Computed values

1. wurtzite gallium mononitride (P63mc, hexagonal), B(Ga)–Be(i) complex, charge +1, spin 1/2, about Cs symmetry, nucleus: Ga with 4 N at 1.91 to 2.11 Å and 1 Be at 2.54 Å, 3.45 Å from the atom with the most spin, mean of 2 alike: r2SCAN on HSE06 geometries (remark: this charge is never the stable one) ⁶⁹Ga nuclear quadrupole coupling eQV_zz/h 40.1 MHz, Voronoi atomic spin population ρ 0.007 electrons